First-principles data

| Formula | Space group | System | Functional | Remark | Work function [eV] |
|---|---|---|---|---|---|
| Cu | - | (110) slab, approximately 9 Å thick | DFT (r2SCAN) | - | 4.35 |
| TaC | - | (110) film, about 10 Å thick | WC | - | 4.04 |
| AuCuSn2 | P-3m1 | (10-10) face, 11.2 Å thick film | DFT (PBE) | - | 4.30 |
| Ta2V | I4/mmm | (110) face, 11.2 Å thick film | DFT (PBEsol) | - | 4.80 |
| CoMoS2Se2 | Cm | nanosheet, 1 monolayer | DFT (PBE) | - | 4.89 |
| GeNi2Si | Pmc21 | (010) face, 5.6 Å thick film | DFT-LDA | - | 4.74 |
| NbSb2Ta | Imm2 | (010) face, 5.6 Å thick film | DFT (PBE) | - | 4.19 |
| 6R-CaSi2 | - | (11-20) face, 9.7 Å thick film | PBE+D3(BJ) | - | 3.64 |
| AsBiBrNa | R3m | nanosheet, 2-layer slab | HSEsol | doubtful: the step to a band edge, which was taken from another method's bands, may not hold here | 3.29 |
| MoSe3TaTe | - | nanosheet | PBEsol+SOC | doubtful | 5.40 |
| Bi2O6Zn | P42/mnm | (001) face, 14.9 Å thick film | DFT (PBE) | - | 6.72 |
| BCo | Pnma | (100) face, 10.2 Å thick film | DFT (PBE) | - | 3.90 |